crystal	symmetry	functional	result
NiY₃	Pnma	r2SCAN meta-GGA	mean Bader charge (Y) 0.87 e; mean Bader charge (Ni) -2.61 e
CrBa₂O₄	P2₁/m	r2SCAN+U	mean Bader charge (Ba) 1.57 e; mean Bader charge (Cr) 1.90 e; mean Bader charge (O) -1.26 e
Sc3Hf3FeTe2	Amm2	r2SCAN meta-GGA	elastic constant (C44) 40.9 GPa; elastic constant (C55) 70.3 GPa; elastic constant (C66) 71.4 GPa
CdBa₂Te₃	Pnma	r2SCAN+rVV10	formation energy -1.59 eV per atom